First-principles data

scattering in proportion to the density of states in r²SCAN with spin-orbit coupling gives α-PdCl2 [Pnnm] (temperature: 600, doping: 21) an n-type Seebeck coefficient S (n = 10²¹ cm⁻³, T = 600 K, τ⁻¹ ∝ DOS) of -227 uV/K and a thermoelectric power for 10²¹ holes/cm³ at 600 K assuming a relaxation time inversely proportional to the density of states of 37 uV/K.